Simulation summary

Q: What does r2SCAN give for In8AlGaAs10 (Cm, monoclinic) (-2% uniaxial strain along [010])?
A: The a is 7.422 angstrom, the b lattice parameter is 20.86 angstrom, the lattice parameter c is 7.422 angstrom, the density is 5.428 g/cc, the average nearest-neighbor distance is 2.558 angstrom and the min. As–1NN distance is 2.446 angstrom.